hexagonal close-packed iridium, -1% biaxial strain in the (0001) plane by DFT (LDA) (remark: doubtful) → mean magnitude of the group velocity on the Fermi surface 5.828 10⁵ m/s
rhombohedral InTlGeCl3I3 in R3m, rhombohedral, -1% biaxial strain in the (0001) plane by rev-vdW-DF2 → unit-cell parameter a 7.519 Å, cell length c 17.57 Å, ρ 5.090 g/cm³, average nearest-neighbor distance ⟨d_NN⟩ 2.719 Å, minimum first-shell distance around Ge 2.334 Å, maximum first-shell bond length around germanium 2.334 Å
monoclinic W2HgCdO8 in P2, monoclinic by DFT-PBEsol → mean bond length between the Hg site and its 6 nearest neighbours 2.343 Å
PbGeCO in P3m1 by LAK (remark: doubtful: it includes the strain energy of another functional's geometry) → heat of formation -0.1 eV per atom
trigonal ScB2N3 in P3m1, trigonal by DFT (LDA) (remark: doubtful: it includes the strain energy of another functional's geometry) → heat of formation -1.0 eV per atom
trigonal Bi4Sb2Te5Se in P3m1, trigonal, +1% biaxial strain in the (0001) plane by SevenNet-0+D3(BJ) (machine-learned potential) → strain energy E_s 0.804 meV atom⁻¹, average of the two in-plane principal stresses (tension taken as positive) 0.401 GPa
hexagonal HfWS4 in P-6m2, hexagonal, -0.8% biaxial strain in the (0001) plane by rev-vdW-DF2 → unit-cell parameter a 3.309 Å, cell length c 12.33 Å, ρ 6.963 g/cm³, average nearest-neighbor distance ⟨d_NN⟩ 2.477 Å, minimum first-shell distance around W 2.448 Å, maximum first-shell bond length around tungsten 2.448 Å
rhombohedral ordered Sn0.25Si0.25Ge0.5 in R3m, rhombohedral by GFN1-xTB (tight binding) → V/N 25 Å3/atom